DFT results

Calculations on interstitial H in a non-crystalline In-Hf-Zn mixed oxide (In:Hf:Zn = 3:1:2 by moles of metal) with HSE06 (relaxed in HSE06) (remark: a learned potential made the glass; not checked against measurements; the RPA puts such levels lower in energy; some of its traps are shallow in r2SCAN, and may ionise in a larger cell) yield a standard deviation over sites of the transition level (+1/-1) of 0.20 eV and a standard deviation over sites of the transition level (+1/-1, after any downhill hop at each charge) of 0.19 eV.

Calculations on decohesion between adjacent (0001) planes in dibismuth triselenide (R-3m, no. 166) (tetradymite structure, symmetric Se/Se termination, planes 2.80 Å apart at the cut) with r2SCAN+rVV10 yield a traction (at a rigid opening of 0.15 Å) of 0.57 GPa, a traction (at a rigid opening of 0.3 Å) of 0.92 GPa, a traction (at a rigid opening of 0.45 Å) of 1.13 GPa, a traction (at a rigid opening of 0.6 Å) of 1.23 GPa, a traction (at a rigid opening of 0.8 Å) of 1.27 GPa and a traction (at a rigid opening of 1.05 Å) of 1.19 GPa.